compound  system  method  remark  result
non-crystalline Si3N4 functionalized with NH2 at 4.3 groups/nm² and NH at 4.3 groups/nm²  surface N atom (bonded to 3 Si; 3.6 Å below the adsorbate-free surface's top heavy atom) beside intact adsorbed BuNH2, areal coverage of 0.86 per square nanometer  HSE06 ΔSCF on r2SCAN+rVV10 geometries  its lab check passed, but had no case like this; one small patch, and a learned potential made the glass; the surface is metastable, as it has a lower form; a bond of the surface opens  N 1s core-level binding energy (CLBE, from the surface's pre-adsorption vacuum level, aligned to one measured peak) 401.29 eV; N 1s CLS relative to the substrate component 0.22 eV
(In, H) co-doped anatase TiO2 (1 In_Ti + 1 H_i in 8 f.u.)  lowest-energy configuration found, relaxed to zero stress, space group Cm  r2SCAN+rVV10  not checked against measurements  shortest lattice parameter 3.778 Å; length of the intermediate cell axis 3.836 Å; length of the longest unit-cell vector 9.764 Å; volume per formula unit 35.38 Å^3; maximum atomic offset with respect to the ideal structure 0.47 Å
EtOH adsorbed on chlorinated monoclinic HfO2(-111), with 2.3 terminal Cl and 6.9 bridging Cl per nm²  coverage 0.76 per nm², intact  r2SCAN+rVV10  -  shortest interfacial O-Hf bond, adsorbate O to substrate Hf 2.41 Å; shortest O-H···Cl hydrogen bond length, from adsorbate H to acceptor Cl 2.21 Å; maximum change in C–O bond length upon adsorption 0.023 Å; maximum change in O–H bond length upon adsorption 0.020 Å
amorphous 4:2:3 indium-gallium-zinc oxide  In atom (bonded to 5 O at 2.02 to 2.25 Å), defect-free quenched configuration #3  r2SCAN  such values missed their lab check, which had only other elements; a learned potential made the glass  ¹¹⁵In C_Q 209 MHz; η_Q 0.78